First-principles data

With DFT-PBEsol, we obtain for Fe₆PtCo in P4/mmm, #123 a formation energy of -0.03 eV per atom. With DFT-r2SCAN, we obtain for wurtzite GaAs a transverse acoustic velocity vT in polycrystalline form of 2.976 km/s and a Debye temperature derived from elastic moduli of 346.5 K. Experiment gives GaAs (F-43m) a transverse speed of sound of 3.35 km/s (300 K). Experiment gives GaAs (zincblende, F-43m) a Debye temperature of 344 K (300 K).